First-principles data

DFT-r2SCAN gives the (101) surface of Pt3Al [P4/mbm] (remark: on (101), nearest to Al and Pt) a barrier to splitting adsorbed H2O in r2SCAN of 0.48 eV, an energy of H2O's fragments side by side in r2SCAN of -0.94 eV and a transition-state energy for splitting H2O in r2SCAN of -0.26 eV.
RPBE predicts that the V2Ru3Te (001) surface [I4/mmm] (slab: large) has an adsorption energy of H by RPBE of 0.11 eV, an adsorption energy of OOH by RPBE of 4.57 eV and an adsorption energy of H less that of OOH by RPBE of -4.46 eV.
DFT-r2SCAN predicts that KTa11B4Bi2 [Pmmm] has a density of 13.65 g/cm³, an energy above competing phases of 84 meV/atom, a cohesive energy of 6.93 eV/atom and a states at Fermi level of 0.38 per eV per atom.
DFT-PBEsol gives Sr15LaBiCr15O64 [P-4] (compare: mixture) a band gap in PBEsol of 1.79 eV.
DFT-r2SCAN gives the Hf3GeSi5 (023) surface [Cmcm] a surface energy of 1.34 J/m².
DFT-HSE06 predicts that NdBO3 [Pnma] (remark: 4f levels left out) has a calculated band gap of 6.39 eV.
r2SCAN+U gives Ba6Mg2CrTaMo2O18 [Immm] a formation energy of -2.96 eV per atom.
DFT-r2SCAN gives Ti27N28 [P-3m1] a magnetic moment of 0.00 μB per atom.
RPBE gives the Y5CSe4 (001) surface [I4/m] an adsorption energy of N by RPBE of -1.02 eV.
r2SCAN+U gives KFeSi3O8 [P3] a largest atomic moment of 3.78 μB, a magnetisation of 0.00 T and a lead of parallel spins over the best other order of -3 meV per magnetic atom.
DFT-r2SCAN gives V57Te7 [Im-3m] (remark: the magnetic order is undecided) a largest atomic moment of 0.45 μB, a magnetisation of 0.00 T, a size of the spin polarisation at Fermi level of 0.00 % and a lead of parallel spins over the best other order of -1 meV per magnetic atom.
DFT-r2SCAN predicts that Ti4Fe3Co [R-3m] has a mean energy of a set of vacancies of 1.66 eV.
DFT-HSE06 gives ZnBeS2 [Pca2_1] a calculated band gap of 4.42 eV.
r2SCAN+rVV10 predicts that Pb3VO4(PO4) [R3m] has a magnetic moment of 0.00 μB per atom.
DFT-HSE06 predicts that NaGeON [Pna2_1] has a volume of 13.0 Å³ per atom.
DFT-r2SCAN predicts that NaCa2ReO6 [P21/c] has a formation energy of -2.52 eV per atom.
DFT-r2SCAN predicts that the Re2Al (103) surface [I4/mmm] has a work function of 5.12 eV.
DFT-r2SCAN gives the VNiSi (001) surface [Pnma] a surface energy of 2.55 J/m².
DFT-r2SCAN gives HfGe2O6 [P4_2/mnm] (remark: without LO-TO splitting) a highest zone-center phonon of 853 cm⁻¹.
DFT-r2SCAN gives Lu3Sc2Ga3O12 garnet a volume of 11.8 Å³ per atom.
DFT-r2SCAN gives Ti34N41 [Amm2] a formation energy of -1.73 eV per atom.
r2SCAN+rVV10 gives the BaGe3 (20-21) surface [P6_3/mmc] a surface energy of 0.64 J/m².
DFT-r2SCAN predicts that Cu3HfO4 [C2/m] has a formation energy of -1.71 eV per atom.
DFT-r2SCAN gives AlPO4 [I4_1/a] a density of 3.05 g/cm³, an energy above competing phases of 193 meV/atom and a cohesive energy of 5.72 eV/atom. Experimentally, AlPO4 (P3121) has a density of 2.57 g/cm³ (printed as specific gravity).